Compound, Symmetry, Case, Method, Result
Cu2CdSnTe2S2, C2, -, r2SCAN, volume 25.4 Å³/atom
Ga5SnSb3Te, P1, -, r2SCAN+rVV10, volume 28.9 Å³/atom
PtIn, P6_3/mmc, (10-10)-oriented surface, r2SCAN, surface energy 0.97 J/m2
Gd5Pd2Sb, I4/mcm, -, r2SCAN, formation energy -0.78 eV/atom